First-principles data

Compound  System  Functional  Remark  Areal density of contacts from the film's Zr to the electrode's Mo [per nm²]  Shortest length of contacts from the film's Zr to the electrode's Mo [Å]  Mean length of contacts from the film's Zr to the electrode's Mo [Å]
short-circuited Mo(110)/Pca2_1-Hf₀.₅Zr₀.₅O₂(001)/Mo(110) heterostructure  8 cation planes thick, ordered alloy, bcc Mo strained to fit the film, single domain, polarization counted from cubic fluorite, with In in place of all the outermost cations and 1/2 O removed for each outermost cation at its top interface, polarized away from the top interface, at the interface that the polarization points toward  r²SCAN+rVV10  not checked against measurements; an interface reacted; the film reconstructed here  13.9  2.84  3.25